{"formula": "orthorhombic AgCaCu10", "sg": "Pmmm, orthorhombic", "xc": "r2SCAN", "plasma frequency [eV]": 5.62, "rms Fermi velocity [×10⁵ m/s]": 7.69, "resistivity times mean free path [×10⁻¹⁶ Ω m²]": 12.7, "lowest plasma frequency [eV]": 5.19, "highest plasma frequency [eV]": 6.11, "resistivity times mean free path along best axis [×10⁻¹⁶ Ω m²]": 10.9}
{"formula": "triclinic AlAu5In4", "sg": "P1, triclinic", "xc": "r2SCAN", "plasma frequency [eV]": 5.53, "rms Fermi velocity [×10⁵ m/s]": 9.03, "resistivity times mean free path [×10⁻¹⁶ Ω m²]": 15.3, "lowest plasma frequency [eV]": 5.11, "highest plasma frequency [eV]": 6.15, "resistivity times mean free path along best axis [×10⁻¹⁶ Ω m²]": 13.0}
{"formula": "orthorhombic As3MgNi5", "sg": "Cmcm, orthorhombic", "xc": "r2SCAN", "plasma frequency [eV]": 2.46, "rms Fermi velocity [×10⁵ m/s]": 2.76, "resistivity times mean free path [×10⁻¹⁶ Ω m²]": 24.6, "lowest plasma frequency [eV]": 2.23, "highest plasma frequency [eV]": 2.78, "resistivity times mean free path along best axis [×10⁻¹⁶ Ω m²]": 19.9}
{"formula": "orthorhombic AuGd", "sg": "Cmcm, orthorhombic", "xc": "r2SCAN", "plasma frequency [eV]": 3.58, "rms Fermi velocity [×10⁵ m/s]": 4.42, "resistivity times mean free path [×10⁻¹⁶ Ω m²]": 17.7, "lowest plasma frequency [eV]": 3.42, "highest plasma frequency [eV]": 3.77, "resistivity times mean free path along best axis [×10⁻¹⁶ Ω m²]": 15.2}